DFT results

According to transition-state theory on rev-vdW-DF2//r2SCAN+rVV10, tris(cyclopentadienyl)lanthanum adsorbed on a full inhibitor layer of butanethiol (bound by BuSH + OH* → C4H9S* + H2O; 3.3 per nm²) on a-HfO<sub>2</sub> (6.7 OH/nm²) (1.19 nm² surface unit cell) (remark: not checked against measurements; one patch of a glass that a learned potential made; with estimated vibrations) has a Arrhenius activation energy of molecular desorption (250 °C) of 0.95 eV, a log10 of the rate constant of molecular desorption in s⁻¹ (150 °C) of 7.7, a log10 of the rate constant of molecular desorption in s⁻¹ (250 °C) of 9.9 and a log10 of the rate constant of molecular desorption in s⁻¹ (350 °C) of 11.4.